Calculated properties

We ran r²SCAN+rVV10 on tetragonal (P4mm) BaTiO<sub>3</sub>(001) sandwiched between short-circuited Pt(001) electrodes (17 cation planes thick, ending in BaO, fcc Pt strained to fit the film, abrupt single-domain model, planes counted from the interface that the polarization points away from) (remark: not checked against measurements) and found that its DOS at the Fermi level in cation layer 13 is 1.4e-06 per eV per cation, its DOS at the Fermi level in cation layer 14 is 0.00038 per eV per cation, its DOS at the Fermi level in cation layer 15 is 0.00013 per eV per cation, its DOS at the Fermi level in cation layer 16 is 0.0064 per eV per cation and its DOS at the Fermi level in cation layer 17 is 0.018 per eV per cation.